Task: estimate the PBEsol result for B diffusion along the symmetric tilt grain boundary of hcp Ru with boundary plane (20-21) and tilt axis [1-210] (remark: the same calculation in r2SCAN missed its lab check).
Answer: segregation energy relative to the most stable site in bulk Ru (negative = favourable) -1.64 eV